First-principles data

triclinic CuInSnTe₃Se (P1, #1); revM06; calculated band gap: 2.61 eV
(100) tetragonal TlGaSe₂ surface (I4/mcm, #140), 4.0 Å film; r2SCAN; mean distance to the nearest neighbour: 2.639 Å; distance between the film's outermost nuclei: 2.459 Å; shortest distance between two atoms: 2.442 Å